DFT results

r²SCAN+U predicts that CrTiF6 (I4/mmm, #139) (remark: Some of its fitted couplings may be false, so none of these values can be relied on) has an average chromium spin moment with its induced spin polarisation included of 4 μ_B. r²SCAN+U predicts that ZnNiF5 (C2/c, #15) has an average nickel spin moment with its induced spin polarisation included of 1 μ_B. r²SCAN+U+rVV10 gives Cs3SrMn2Br9 (P-3m1, #164) an average manganese spin moment with its induced spin polarisation included of 5 μ_B. DFT-r2SCAN predicts that InV2O5 (Cmcm, #63) has an average vanadium spin moment with its induced spin polarisation included of 1.5 μ_B. DFT-r2SCAN gives MgFe2O5 (Cmcm, #63) an average iron spin moment with its induced spin polarisation included of 3.6 μ_B. r²SCAN+U+rVV10 gives Ag2Cu(SeO3)2 (C2/m, #12) an average copper spin moment with its induced spin polarisation included of 1 μ_B. DFT-r2SCAN gives NbCoB2 (Pnma, #62) an average cobalt spin moment with its induced spin polarisation included of 1.17 μ_B. DFT-r2SCAN gives CoNb4S8 (P63/mmc) an average cobalt spin moment with its induced spin polarisation included of 2.17 μ_B. r²SCAN+rVV10 predicts that Ag2TcI6 (R-3, #148) has an average technetium spin moment with its induced spin polarisation included of 3 μ_B. DFT-r2SCAN gives CaMg14FeO16 (P4/mmm, #123) an average iron spin moment with its induced spin polarisation included of 3.94 μ_B. DFT-r2SCAN predicts that TiFe4P2 (P42/mnm) has an average iron spin moment with its induced spin polarisation included of 2.28 μ_B. DFT-r2SCAN gives Ag2ScTi2S6 (P-31m, #162) an average titanium spin moment with its induced spin polarisation included of 0.41 μ_B. r²SCAN+U predicts that Ti2VO5 (C2/c, #15) has an average vanadium spin moment with its induced spin polarisation included of 3 μ_B. DFT-r2SCAN gives A15 Cr3Ir an average chromium spin moment with its induced spin polarisation included of 2.14 μ_B. r²SCAN+U gives FeP2O7 (P2_1, #4) an average iron spin moment with its induced spin polarisation included of 4 μ_B. r²SCAN+rVV10 predicts that InCrSe3 (P21/m) has an average chromium spin moment with its induced spin polarisation included of 3 μ_B. r²SCAN+U gives Ge2V2O7 (C2/c, #15) an average vanadium spin moment with its induced spin polarisation included of 2 μ_B. r²SCAN+U gives Zn2Fe3RhO8 (R-3m) an average iron spin moment with its induced spin polarisation included of 5 μ_B. DFT-r2SCAN gives Ta4CrMn (P4/mmm, #123) an average chromium spin moment with its induced spin polarisation included of 0.27 μ_B. r²SCAN+U gives GaZrMoO6 (P4_2nm, #102) an average molybdenum spin moment with its induced spin polarisation included of 1 μ_B. DFT-r2SCAN predicts that CsAgIrCl6 (P312, #149) has an average iridium spin moment with its induced spin polarisation included of 0.99 μ_B. DFT-r2SCAN gives CaFeOSe (Pnma, #62) an average iron spin moment with its induced spin polarisation included of 4 μ_B. r²SCAN+U gives Na2Co(SeO4)2·2H2O (P-1, #2) an average cobalt spin moment with its induced spin polarisation included of 3 μ_B. DFT-r2SCAN predicts that La3Y2Sn3 (P6_3/mcm, #193) has an average lanthanum spin moment with its induced spin polarisation included of 0.62 μ_B and an average yttrium spin moment with its induced spin polarisation included of 0.38 μ_B. DFT-r2SCAN predicts that Li2TiVO4 (P2/m, #10) has an average vanadium spin moment with its induced spin polarisation included of 2.67 μ_B. DFT-r2SCAN gives CaFeO3 (R-3c) an average iron spin moment with its induced spin polarisation included of 3.92 μ_B. DFT-r2SCAN predicts that AcRhTcO6 (P312, #149) has an average technetium spin moment with its induced spin polarisation included of 1 μ_B. DFT-r2SCAN predicts that Ca2CuO2Br2 (I4/mmm, #139) has an average copper spin moment with its induced spin polarisation included of 0.63 μ_B. DFT-r2SCAN predicts that YRu2 (Fd-3m, #227) has an average ruthenium spin moment with its induced spin polarisation included of 0.16 μ_B. DFT-r2SCAN gives MgCr2O4 (Cmcm) an average chromium spin moment with its induced spin polarisation included of 2.91 μ_B. r²SCAN+U gives SrCrO(AsO4) (C2/c) an average chromium spin moment with its induced spin polarisation included of 3 μ_B. r²SCAN+U predicts that MnHfTaO6 (P4_2nm, #102) has an average manganese spin moment with its induced spin polarisation included of 4 μ_B.